{"compound": "Al₂GeSe", "space_group": "I4̄2d", "method": "DFT (r2SCAN)", "Al–Ge nearest-neighbor distance [angstrom]": 2.43, "Al–Se nearest-neighbor distance [angstrom]": 2.55}
{"compound": "intermetallic Sr₈Pd₃Ag₂", "space_group": "Cmmm", "method": "DFT (r2SCAN)", "Sr–Pd nearest-neighbor distance [angstrom]": 3.21, "Sr–Ag nearest-neighbor distance [angstrom]": 3.33}
{"compound": "SrCa3Sb3", "space_group": "P213", "method": "r2SCAN+rVV10", "Ca–Sb nearest-neighbor distance [angstrom]": 3.17, "Sr–Sb nearest-neighbor distance [angstrom]": 3.26}
{"compound": "intermetallic Co₂ZnSn", "space_group": "Fm3̄m", "method": "DFT (r2SCAN)", "Co–Sn nearest-neighbor distance [angstrom]": 2.58, "Co–Zn nearest-neighbor distance [angstrom]": 2.58}
{"compound": "scandium vanadium arsenide ScVAs", "space_group": "Pnma", "method": "DFT (r2SCAN)", "V–As nearest-neighbor distance [angstrom]": 2.55, "Sc–As nearest-neighbor distance [angstrom]": 2.74}
{"compound": "nickel gold sulfide NiAuS₂", "space_group": "P6₃/mmc", "method": "DFT (r2SCAN)", "Au–S nearest-neighbor distance [angstrom]": 2.30, "Ni–S nearest-neighbor distance [angstrom]": 2.30}
{"compound": "strontium gold aluminum germanide Sr₃AuAl₃Ge₂", "space_group": "P6̄2m", "method": "DFT (r2SCAN)", "Au–Al nearest-neighbor distance [angstrom]": 2.83, "Al–Ge nearest-neighbor distance [angstrom]": 2.88, "Sr–Au nearest-neighbor distance [angstrom]": 3.11}
{"compound": "titanium zinc nitride Ti₃ZnN", "space_group": "Cmcm", "method": "DFT (r2SCAN)", "Ti–N nearest-neighbor distance [angstrom]": 2.06, "Ti–Zn nearest-neighbor distance [angstrom]": 2.68}
{"compound": "actinium magnesium manganese oxide Ac₂MgMnO₆", "space_group": "Fm3̄m", "method": "r2SCAN+U", "Mn–O nearest-neighbor distance [angstrom]": 1.90, "Mg–O nearest-neighbor distance [angstrom]": 2.03, "Ac–O nearest-neighbor distance [angstrom]": 2.78}
{"compound": "intermetallic Y₆Zn₅", "space_group": "Immm", "method": "DFT (r2SCAN)", "Y–Zn nearest-neighbor distance [angstrom]": 3.04}
{"compound": "Sc2BiTe", "space_group": "R3m", "method": "r2SCAN+rVV10", "Sc–Bi nearest-neighbor distance [angstrom]": 2.91, "Sc–Te nearest-neighbor distance [angstrom]": 2.99}
{"compound": "MnPt7Sb2", "space_group": "I4/mmm", "method": "DFT (r2SCAN)", "Pt–Sb nearest-neighbor distance [angstrom]": 2.69, "Mn–Pt nearest-neighbor distance [angstrom]": 2.78, "smallest platinum–platinum separation d_min [angstrom]": 2.78}